Calculated properties

Q: What does r²SCAN+rVV10 shifted to the HSE06 gap give for Sr4AsBr5 (C2/m, No. 12)?
A: The long-wavelength limit of the optical refractive index n∞ is 1.94, the ε∞ is 3.76, the n(589 nm) is 2.04, the birefringence in the long-wavelength limit is 0.040, the birefringence (λ = 589 nm) is 0.085 and the direct absorption edge (α = 1 μm⁻¹) is 2.63 eV.

Q: What does DFT-r2SCAN give for Hf2Co2Pt (P4/mbm)?
A: The absolute value of eQV_zz/h at the cobalt nucleus is 38.7 MHz and the highest Co NQR frequency is 8.30 MHz.